Simulation summary

formula; space group; theory; absorption of a small sphere in water (400 to 700 nm) [μm²/μm³]; absorption of a small sphere in water (700 to 1350 nm) [μm²/μm³]
Sc₂InAl₂ intermetallic; No. 127; r²SCAN; 13; 4.3
Sr₂YAu₂ intermetallic; No. 127; r²SCAN; 39; 5.1
CaCu₈Zn₄ intermetallic; No. 139; r²SCAN; 19; 2.4
Mg5Au4Zn4; I4/m; r²SCAN; 10; 1.9
yttrium zinc nitride (Y₄ZnN₃); No. 194; r²SCAN; 20; 15
KNi2S2; I4/mmm; r²SCAN; 21; 7.2
Co₃InSn₂ intermetallic; No. 191; r²SCAN; 14; 4.7
Cu2Cd Laves phase; P63/mmc; r²SCAN; 21; 1.5
Ca₂IrPtAl₄ intermetallic; No. 38; r²SCAN; 25; 5.9
Ti2Rh; I4/mmm; r²SCAN; 12; 3.8
YMgPd4Zn2; R-3m; r²SCAN; 28; 4.0
Ti₂Ni₂Sn intermetallic; No. 136; r²SCAN; 12; 3.3
Mg₈Zn₂Ga₃ intermetallic; No. 65; r²SCAN; 11; 3.4
VFe₉Al₂ intermetallic; No. 123; r²SCAN; 13; 3.4
CuZn₈ intermetallic; No. 139; r²SCAN; 8.0; 0.88
La₂Cu₂Al intermetallic; No. 15; r²SCAN; 22; 4.3